Computed values

Ga3 N2 P1(11-20) in P3m1, 10.2 Å film; PBEsol; CBM depth below vacuum: 4.46 eV
Al3 Ga1 N2 P2(11-20) in P3m1, 7.0 Å film; r2SCAN; CBM depth below vacuum: 3.69 eV
silicon monotelluride in C2, two-dimensional crystal, 2 layers; MS1; CBM depth below vacuum: 3.40 eV
As1 K1 Li2(100) in Pmmn, 8.9 Å film; LDA; CBM depth below vacuum: 2.83 eV
O4 Pt1 Sn1, neutral oxygen monovacancy (next to 2 Pt and 1 Sn) in a sheet, 36-atom cell; r2SCAN (remark: doubtful); CBM depth below vacuum: 5.90 eV
Ga2 Po1 Se4(100) in I4/m, 7.5 Å film; LDA; CBM depth below vacuum: 4.41 eV
Ba2Pt3 in Cmce, (110) surface, 4.9 Å film; AM05; CBM depth below vacuum: 2.09 eV
Al2MoO6 in P42/mnm, (001) surface, 4.3 Å film; r2SCAN; CBM depth below vacuum: 4.08 eV
Ca1 P1 Zn1(110) in C2/m, 3.7 Å film; HSEsol; CBM depth below vacuum: 3.15 eV
CuZn2P2O8 in P-1, (001) surface, 6.1 Å film; vdW-DF-C09; CBM depth below vacuum: 6.63 eV
cesium tetrahydridoborate, (001) thin film, about 14 Å thick (on the ordered crystal's own axes); HISS; CBM depth below vacuum: 0.58 eV
Cs2 F5 O1 V1(100) in I4mm, 12.4 Å film; AM05; CBM depth below vacuum: 4.53 eV